Calculated properties

formula; symmetry; case; functional; remark; result
Fe3Co; Cmmm; (010) surface, 8.1 Å film; EAM (force field); -; surface formation energy 1.60 J/m²
YAlTaNbO8; P2, monoclinic; -; DFT (PBE); doubtful: the cell and its end members may not have kept one structure; enthalpy of mixing ΔH_mix from the P2 end members Y2TaNbO8 and Al2TaNbO8 64.57 meV/atom
YNiPt4; Cmmm, orthorhombic; -; PET-OMat-S (machine-learned potential); -; heat of formation -0.68 eV atom⁻¹
Mn3O4; I41/amd, tetragonal; cadmium atom occupying a manganese lattice site (Cd_Mn) (site 1 of 2), 1 in 12; DFT (PBE); not the ground state; "unit-cell edge length a 5.830 Å; c-axis length 9.771 Å; ⟨d⟩ from the doped site to its 4 NNs 2.176 Å; lattice volume change on a per-atom basis 2.006 %"
PbGe2C(11-20) surface; P-6m2, hexagonal; 3.9 Å film; DFT (LDA); -; DOS near E_F (about ±0.2 eV) 0.553 states/eV per atom
CsRbHfF6; P3m1, trigonal; -; vdW-DF-C09; -; bulk modulus B_0 37 GPa
InGaPSb(11-20) surface; P3m1, trigonal; 6.4 Å film; DFT (PBE); -; valence band maximum below the vacuum level 4.89 eV
MgHgZnS3; P3m1; (11-20) surface, 7.9 Å film; DFT (LDA); -; valence band maximum below the vacuum level 6.24 eV
Cr3Si; Fm-3m, cubic; -; DFT (PBE); doubtful; "DOS near E_F (about ±0.2 eV) 0.690 states/eV per atom; mean Fermi velocity ⟨v_F⟩ 2.700 10⁵ m/s; spin polarization near the Fermi level -23.21 %; largest single-site spin moment (m_max) 1.314 μ_B"
GaAl2P3; P3m1; (11-20) surface, 3.9 Å film; HSE06@PBE; -; calculated band gap 2.93 eV
As2SSeBr2; P21/m; -; PBE+D3(BJ); -; "unit-cell edge length a 8.123 Å; cell parameter along the b axis 3.733 Å; c-axis length 9.678 Å; volumetric mass density 4.761 g/cm³; average nearest-neighbor distance ⟨d_NN⟩ 2.518 Å; conventional-cell β 90.98 °"
ZrNiSi2; Pmn21; -; DFT (PBEsol); doubtful: it includes the strain energy of another functional's geometry; heat of formation -0.72 eV atom⁻¹
NaGeI3; P21/m, monoclinic; freestanding sheet, 2 layers; optB86b-vdW; -; calculated band gap 2.58 eV
NaLaZr2O6; I-42m; -; HSE06@PBE; -; calculated band gap 5.67 eV
Fe3Co5Pt2; P4/mmm; Ni substituting for Co (8-fold site), 1 in 20; DFT (PBE); -; "DOS near E_F (about ±0.4 eV) 0.870 states/eV per atom; spin polarization near the Fermi level -56.33 %; total spin magnetic moment of the cell 71.03 μ_B; largest single-site spin moment (m_max) 2.787 μ_B"
ordered TiGa0.5Al0.5; Pmmm, orthorhombic; tantalum atom occupying a titanium lattice site (Ta_Ti), under +1% of biaxial strain in the (001) plane ({100} on the underlying tetragonal axes), 12.5% Ta; DFT (PBE); -; DOS near E_F (about ±0.4 eV) 0.763 states/eV per atom
In5GaAs2P4; P1, triclinic; -; r2SCAN0; doubtful: it includes the strain energy of another functional's geometry; enthalpy of mixing ΔH_mix from the Cc end members Ga3AsP2 and In3AsP2 10.61 meV/atom
HfWTe8; P422, tetragonal; -; PET-OMat-S (machine-learned potential); -; V/N 30.3 Å³/atom
Sr3HfTi2O9; P4/mmm, tetragonal; lanthanum atom occupying a strontium lattice site (La_Sr) (site 2 of 2), 1 in 6; DFT (PBE); doubtful: the moment doesn't fit the electron count, so bands are partly filled on this k-mesh; "calculated largest spacing between adjacent energy levels near the Fermi level 1.956 eV; calculated electronic gap between occupied and empty levels 0.000 eV"
PtSSe; -; sheet; DFT (PBEsol); doubtful; valence band maximum below the vacuum level 6.31 eV
ScLuO3; -; film with its surfaces parallel to the (001) planes, about 12 Å thick (on the ordered crystal's own axes); PW91; -; valence band maximum below the vacuum level 5.95 eV
ZrS3; -; freestanding sheet; r2SCAN+D3(BJ)-ATM; -; directionally averaged hole effective mass (harmonic mean) 0.519 mₑ
Pd; -; -; DFT (PBE); doubtful; DOS near E_F (about ±0.4 eV) 1.669 states/eV per atom
HfZrGe2O8; Cm, monoclinic; -; DFT (PBE); doubtful: it includes the strain energy of another functional's geometry; heat of formation -2.49 eV atom⁻¹
HfZrTi2Si4; P-1, triclinic; germanium atom occupying a silicon lattice site (Ge_Si) (next to 1 Hf, 2 Si, 4 Ti and 2 Zr), 1 in 16; DFT (PBEsol); -; substitution energy E_sub 0.30 eV
Al5InAs6; Cm, monoclinic; -; DFT (PBEsol); -; heat of formation -0.39 eV atom⁻¹
tetragonal Cu2CdGeSe4; -; cobalt atom occupying a copper lattice site (Co_Cu), 1 in 8; DFT (PBEsol); doubtful: the k-mesh, or the interpolation on it, may be too coarse; total spin magnetic moment of the cell 2.073 μ_B
HfZrSn2S8; C222, orthorhombic; -; DFT (PBE); -; heat of formation -0.83 eV atom⁻¹
GeSb2Se2Te2; R3m, rhombohedral; -; rev-vdW-DF2; -; heat of formation -0.19 eV atom⁻¹
CsRb3Cl2Br2; I4/mmm, tetragonal; -; PBE+D3; -; "polycrystalline shear wave velocity 1.440 km s⁻¹; elastic-constant Debye temperature T_D 136.1 K"
FeCoNi(11-20) surface; P3m1, trigonal; 4.0 Å film; DFT (PBE); -; "DOS near E_F (about ±0.2 eV) 1.021 states/eV per atom; spin polarization near the Fermi level -70.03 %; largest single-site spin moment (m_max) 2.843 μ_B"
Cu2As(001) surface; P4/nmm, tetragonal; 11.9 Å film; PBE+D3(BJ); -; DOS near E_F (about ±0.2 eV) 0.419 states/eV per atom